Computed values

According to harmonic transition-state theory on r2SCAN+rVV10//rev-vdW-DF2, HCOOH* → HCOO* + H* on EtCp-precovered Rh(211) (1.7 EtCp/nm²) (1.78 nm² surface supercell) (remark: the same calculation in rev-vdW-DF2 missed its lab check on clean surfaces' barriers; any barrier to entering the layer is left out; the slab's lower magnetic state isn't used) has a log10 γ (reaction probability per gas-phase collision with the surface, no blocking by the layer, 300 °C) of 0.0.
At the TASK on r2SCAN geometries level, BN in the cubic F-43m structure with 3.12% of the B atoms replaced by Ge (2.7×10²¹ cm⁻³) (periodic neutral impurities, r2SCAN lattice of the undoped host, spin-orbit coupling neglected) (remark: the same calculation in HSE06 missed its lab check) shows a Fermi energy E_F above the valence-band maximum (VBM) of 6.030 eV, an electron effective mass from the plasma frequency of 0.426 m0 and a ħω_p of 2.93 eV.
According to DD-r2SCAN, a substitutional Au impurity at the In site (Au(In)) in bixbyite In2O3 (In sublattice position coordinated by 6 O atoms, mean separation 2.18 Å, total spin magnetization 0 μB (charge state +2), 1 μB (charge state +1)) (remark: one charge is never the lowest (negative U); the carrier changes its orbital on the way; from an extrapolated curve; such barriers missed their lab check, and real ones can be far lower) has a ΔE_b for electron capture, q = +2 (classical, from potential energy curves along the configuration coordinate) of 0.03 eV.
According to HSE06 on r2SCAN+rVV10 geometries, Hf0.5Zr0.5O2, polar orthorhombic phase (Pca21) ((011) epitaxial film, +2% biaxial strain, alloy modeled by one Hf16Zr16O64 SQS, polarization reversal of 32 formula units along the lowest path found without constraints) (remark: not checked against measurements) has a polarization reversal barrier of 29.7 meV per formula unit.
According to DFT (r2SCAN), a substitutional Li impurity at the Zn site (Li(Zn)) in wurtzite ZnO (charge -1, C3v symmetry, local vibrational mode: the highest of 2, 2-fold degenerate, in a phonon gap) has a proportion of the vibrational mode's kinetic energy carried by an O neighbour 1.97 Å away from the Li of the defect (greatest share of 3 such neighbours) of 0.17, a KE(O)/KE(mode) for O at 1.97 Å from defect Li (2nd highest ratio of 3 such atoms) of 0.16, a mode kinetic energy fraction on O at 1.97 Å from the defect Li atom (3rd highest value among 3 such neighbors) of 0.16, a kinetic energy distribution (KED) fraction for the Li atom in the defect of 0.12, a largest single-atom fractional contribution to the kinetic energy of the mode among 3 nearby zinc atoms of 0.04 and a fractional contribution of a nearby zinc atom to the kinetic energy of the mode (2nd highest of 3 such contributions) of 0.04.
At the PW6B95-D3(BJ)//ωB97X-D3(BJ) level, the gas-phase proton-transfer reaction Nb(OH)F4 + H2O → Nb(OH)2F3 + HF (remark: the same calculation in ωB97M-V missed its lab check on transition metals' reaction enthalpies) shows a H(products) − H(reactants) at 298 K of 29.8 kJ/mol.
According to r2SCAN+rVV10, an N atom (in a molecule with no bond to the surface; bonded to H and 2 Si) of intact adsorbed SiMe3(NHSiMe3) on amorphous Si3N4 (NH2: 4.3 nm⁻², NH: 4.3 nm⁻²) (surface concentration Γ = 0.86 nm⁻²) (remark: one small patch, and a learned potential made the glass; the surface is metastable, as it has a lower form) has a d_N-H of 1.02 Å, a d_min(N–Si) of 1.73 Å, a N-Si bond length (max) of 1.74 Å and a vertical position with respect to the top non-H surface atom prior to adsorption of 1.0 Å.
At the PBE0-D3(BJ)//ωB97X-D3(BJ) level, the product complex for WCl5 + Si(OSiH3)3 → WCl4 + SiCl(OSiH3)3 in the gas phase (triplet; second reactant: a molecular model of an E′ centre, which is a threefold Si with an unpaired electron; surface modeled: silica) (remark: not checked against measurements; strong spin-orbit coupling is left out) shows a H(298 K) − ΣH(free reactants, 298 K) of -271.6 kJ/mol.
According to binary-encounter-Bethe (BEB) theory on G0W0 levels//ωB97X-D3(BJ), gaseous In(OMe) (name: methoxoindium) (remark: not checked against measurements) has an electron impact energy at maximum σ_ion of 78 eV.
According to LAK on r2SCAN geometries, an O atom (bonded to 2 In and 2 Zn; 2.52 Å from the defect) at interstitial H (charge +1; as a hydroxyl; nearest metals In at 2.5 Å, In at 2.6 Å, Zn at 2.6 Å, In at 2.7 Å and Zn at 2.7 Å) in In-Ga-Zn oxide (amorphous, 5:1:3 metal atomic ratio) (remark: such values missed their lab check; a learned potential made the glass) has a ¹⁷O NMR quadrupolar coupling parameter C_Q of -2.08 MHz.
At the DFT (PBEsol) level, the band of the antisymmetric C-H stretch of CH3 bonded to Si (6 modes per cell) at the reacting site before the step O-SiMe3* + WF6 → O-WF5* + SiMe3F (earlier: SiMe3(NMe2) binds at O-H and loses NMe2 as HNMe2) on (101) surface of α-cristobalite SiO2 with 4.9 Q³ silanols/nm² (1.6 nm² supercell) shows a bond length averaged over the stretching bonds of 1.104 Å.
At the DFT (r2SCAN) level, an O atom (bonded to 2 In and 2 Zn; 2.64 Å from the defect) at an O vacancy holding one H (charge +1; as H on metal; the missing O was bonded to 1 In, 1 Ga and 2 Zn; nearest metals Ga at 1.8 Å, Zn at 2.2 Å, In at 2.5 Å, Zn at 2.9 Å and Ga at 3.2 Å) in In-Ga-Zn oxide (amorphous, 1:1:2 metal atomic ratio) (remark: not checked against measurements; a learned potential made the glass; without the cell's charged background, about 0.2 eV higher per unit of positive charge; with the core hole its sign may differ) shows an initial-state O 1s core-level shift (CLS) from the mean O binding energy in the defect-free film of 0.03 eV and an initial-state oxygen 1s core-electron binding energy minus that of the same atom without the defect of 0.33 eV.
According to rev-vdW-DF2, the band of the Si-H stretch of SiH bonded to three Si (the lower in wavenumber of 2 such; one mode per cell) at the reacting site after the step H2O(g) → OH* + H* (at two bonded surface atoms (bare Si and bare Si)) on H-terminated Si(110) (apart from the reaction site) (1.3 nm² supercell) (remark: the product may have lower forms) has a bond length averaged over the stretching bonds of 1.516 Å.
At the DFT (r2SCAN) level, HfC [Fm-3m] (under (001)[110] shear, all other stress components relaxed) shows an interatomic distance of the most elongated Hf-C neighbor pair at 0% applied shear strain of 2.320 Å, an interatomic distance of the most elongated Hf-C neighbor pair at 1.4% applied shear strain of 2.321 Å, an interatomic distance of the most elongated Hf-C neighbor pair at 3.5% applied shear strain of 2.322 Å, an interatomic distance of the most elongated Hf-C neighbor pair at 7% applied shear strain of 2.329 Å, an interatomic distance of the most elongated Hf-C neighbor pair at 10.5% applied shear strain of 2.340 Å and an interatomic distance of the most elongated Hf-C neighbor pair at 14% applied shear strain of 2.356 Å.
According to DFT (PBEsol), a random distribution of P on the Al sublattice of Al3Sc [Pm-3m] (4% of Al sites, equivalent to 2.9 per 100 total lattice sites) has a ρ of 3.12 g/cc and a volume change relative to the perfect crystal with the same number of lattice sites (uncertainty at least 0.5 percentage points) of -0.7 %.
At the r2SCAN on r2SCAN+rVV10 geometries level, Re-doped 2H-MoS2 (P63/mmc) with 4.17% of Mo sites substituted (7.7×10²⁰ cm⁻³) (periodically doped bulk layered solid, neutral dopants, cell held at the pristine r2SCAN+rVV10 size and shape, no spin-orbit interaction) (remark: not checked against measurements) shows a center of the conduction-band Re d level relative to the valence band edge of 1.31 eV, a Re d-band minimum in the conduction band (relative to E_V) of 1.17 eV, an upper edge of the rhenium d resonance in the conduction band with respect to the valence-band maximum of 1.44 eV, a filling fraction of the Re d band within the conduction band of 0.0 % and a fraction of the conduction-band Re d level localized on Re of 28 %.
At the r2SCAN+rVV10 on r2SCAN geometries level, one impact of a neutral 25 eV Ar atom on clean MgO(100) surface (incident along the normal, on a line that passes 0.62 Å from O at the top and 1.48 Å from Mg at the top, slab at 0 K, at the moment of the greatest force on the projectile) (remark: not checked against measurements; one trajectory, not a mean) shows a potential energy referenced to the undisturbed surface and a distant projectile of 9.30 eV.
At the HISS level, oxygen vacancy (V_O) close to the interface between amorphous La2O3 and amorphous SiO2 (site in the amorphous La2O3 film, 4.0 Å off interface 2, CN = 4 (La)) (remark: one site in one model; the glass itself may hold the carrier; the defect moves or rebonds away from this site; not converged with the cell's size; a lower structure may be missing; the same calculation in HSE06 missed its lab check) shows a (+2/0) charge transition level above the a-La2O3 VBM of 4.81 eV.
At the RPBE on r2SCAN geometries level, dissolved Sn in HfN [Fm-3m] (rich limits set by the pure elements or spontaneous vacancies, ignoring other compounds) (remark: not checked against measurements) shows an equilibrium E_a for interstitial diffusion from the ground-state site, Hf-rich of 9.68 eV and an equilibrium E_a for interstitial diffusion from the ground-state site, N-rich of 10.45 eV.
At the RPBE level, B-for-Si substitution at the fluorite NiSi2 Σ3 (111)[1-10] STGB (A = 0.88 nm² per solute) (remark: not checked against measurements) shows an energy of the solute at its most stable segregation site minus that on a substitutional site in bulk NiSi2 of -0.09 eV.
At the rev-vdW-DF2 level, CH2 adsorbed on C2H5-precovered Ru(0001) with 5.9 C2H5 per nm² (1.02 nm² surface supercell) (remark: the layer rearranges into a higher form than its reference, and a lower one may exist) shows a q_Bader(ads) of -0.47 e, a work function change upon adsorption, ΔΦ of 0.05 eV and a top harmonic vibrational frequency of the adsorbed species of 2915 cm^-1.
At the r2SCAN-D4/SMD//B3LYP-D4 level, the aqueous-phase hydrolysis of the Si-C linkage by H3O⁺ in the Si(OH)3-CH3 cluster representing a low-κ organosilicate dielectric (4 additional explicit water molecules, 1 M etchant, dissociative pathway) (remark: this method missed its lab check; in ωB97M-V/SMD it lies below a neighboring minimum, so is no barrier from that side; probably too high, as the hydronium must stay beside the bond) shows a ΔG of TS2 vs. separated reactants (H transfer, 25 °C) of 109.1 kJ/mol.
According to LAK ΔSCF on r2SCAN geometries, an O atom (neighbours In at 2.09 Å (which has 6 O), In at 2.19 Å (6 O), In at 2.20 Å (6 O), In at 2.30 Å (5 O); 2.88 Å from the defect) at an O vacancy (charge +2; the missing O was bonded to 4 In; nearest metals In at 1.8 Å, In at 2.3 Å, In at 2.5 Å, In at 2.8 Å and Ga at 3.5 Å) in indium gallium oxide (amorphous, 2 In per 1 Ga) (remark: not checked against measurements; a learned potential made the glass; includes a lasting rearrangement of the glass; without the cell's charged background, about 0.2 eV higher per unit of positive charge) has an O 1s BE shift vs. mean O BE of the defect-free film of 0.26 eV.
According to r2SCAN-D4//ωB97X-D3(BJ), the gas-phase dissociative ionization e⁻ + PtMe3(NH2) → PtMe2(NH2) + CH3⁺ + 2 e⁻ (remark: not checked against measurements) has a 0 K thermochemical limit for the reaction of 11.98 eV.